DFT results

Compound, Case, Theory, Remark, Result
amorphous MoO3 with 4.1 OH per nm² (a model of molybdenum's native oxide), "MoO2Cl2 adsorbed on a full inhibitor layer of acetic acid (bound by AcOH + OH* → C2H3O2* + H2O; 4.1 per nm²), less one molecule per cell,, 1.46 nm² cell", transition-state theory on HSE06-D3(BJ)//r2SCAN+rVV10, not checked against measurements; a structure isn't fully relaxed; one patch of a glass that a learned potential made; the reference layer relaxed to a lower form; with estimated vibrations, common logarithm of k_des in s⁻¹ for the molecularly adsorbed species leaving intact at 250 °C 11.9
OCH₃-covered SiO₂(101) in the α-cristobalite phase with an areal density of 4.9 OCH₃/nm², "MoOCl4 adsorbed, 1.63 nm² cell", transition-state theory on rev-vdW-DF2//r2SCAN+rVV10, not checked against measurements, common logarithm of k_des in s⁻¹ for the molecularly adsorbed species leaving intact at 150 °C 12.6
"TiN(111) terminated by a full O overlayer where the next N plane would sit, with one H per three O", "tetrakis(tert-butoxo)hafnium adsorbed, 1.62 nm² cell", transition-state theory on rev-vdW-DF2//r2SCAN+rVV10, "not checked against measurements; a lower, reacted state exists", common logarithm of k_des in s⁻¹ for the molecularly adsorbed species leaving intact at 150 °C 11.6
bare Cu(111), "dicarbonyl(cyclopentadienyl)cobalt adsorbed on a full inhibitor layer of aniline (bound by aniline → C6H6N* + ½ H2; 5.4 per nm²), 1.48 nm² cell", transition-state theory on optB88-vdW//r2SCAN+rVV10, not checked against measurements; with estimated vibrations, common logarithm of k_des in s⁻¹ for the molecularly adsorbed species leaving intact at 150 °C 12.2